DFT results

| Compound | Space group | System | Theory | Remark | Result |
|---|---|---|---|---|---|
| Co4 Ga3 Mn1 | R-3m, rhombohedral | -3.6% biaxial strain in the (0001) plane | HSE06 | doubtful: the run may have ended in a false, metastable or unconverged electronic or spin state | volume 12.7 Å³/atom |
| Ni1 Pt1 Ru2 | Pmmm, orthorhombic | - | PBEsol | - | bulk modulus 299 GPa |
| Au1 Cd4 | I4/mmm, tetragonal | - | MACE-MPA-0 (machine-learned potential) | - | volume 21.4 Å³/atom |
| AlGa3Te6 | P1 | - | B3LYP | - | computed smallest direct gap 1.674 eV; shear modulus (Hill average) 14.95 GPa; Young's modulus (Hill average) 35.93 GPa; Poisson's ratio (Hill average) 0.202; longitudinal speed of sound in a polycrystal 2.903 km/s; transverse speed of sound in a polycrystal 1.774 km/s |